Rb4GeS4 [P-43m, #215], -3% biaxial strain in the (001) plane
functional: DFT (PBEsol)
electron effective mass: 0.44 mₑ